First-principles data

HSE gives the Hᵢ–Fᵢ complex in monoclinic HfO₂ [P2₁/c] (μ_tot(q = -1) = 1 μB, μ_tot(q = -2) = 0 μB, q = -2 in a metastable atomic configuration) (remark: one charge is never the lowest (negative U); the pair isn't bound at some charges; one charge would lose its carrier to a band; such barriers missed their lab check, and real ones can be far lower) a classical capture barrier from the configuration-coordinate curves (electron capture at charge -1) of 0.21 eV and a Marcus capture barrier (electron capture at charge -1) of 0.20 eV.